Computed values

single Co adatom on Pt-substituted Ta(110) (Pt in 1/4 of the top layer) by r²SCAN+rVV10 (remark: the added element's arrangement is assumed) -> closest Ta separation at the diffusion saddle point (lowest-barrier hop) 2.40 Å, transition-state height above the clean surface's topmost atom, for the lowest-barrier hop 1.90 Å, q_Bader(TS), lowest-barrier hop -0.37 e, magnitude of the adatom's Hirshfeld spin moment at the transition state of the lowest-barrier hop 1.85 Bohr magnetons